Computed values

PdNi12Ag3 (P4/mmm) by GGA-PBEsol => theoretical band-gap energy 0.0 eV
C6N6Se3 (P2_1), pressure: 2 GPa by MS0 => theoretical band-gap energy 0.8 eV